{"compound": "monoclinic Sc3InAlGaN6", "space_group": "Cm", "method": "DFT (PBEsol)", "remark": "doubtful", "mean electronic relative permittivity": 9.123, "long-wavelength refractive index (mean over directions)": 3.021}
{"compound": "MgZnSSe", "space_group": "Cm", "method": "DFT (PBE)", "mean electronic relative permittivity": 5.389, "long-wavelength refractive index (mean over directions)": 2.321}